[transition-state theory on HSE06//r²SCAN+rVV10 with r²SCAN+rVV10's prefactor] a single Mo adatom on bare GaN(10-10) (remark: the same calculation in r2SCAN+rVV10 missed its lab check on barriers; the adatom is metastable, as it's lower once it enters or rearranges the surface; assumes that the spin changes freely along the path): adatom hop rate per path along the second-easiest diffusion direction at 25 °C = 4.8e-11 s⁻¹, adatom hop rate per path along the second-easiest diffusion direction at 100 °C = 3e-06 s⁻¹, adatom hop rate per path along the second-easiest diffusion direction at 250 °C = 0.87 s⁻¹, adatom hop rate per path along the second-easiest diffusion direction at 400 °C = 930 s⁻¹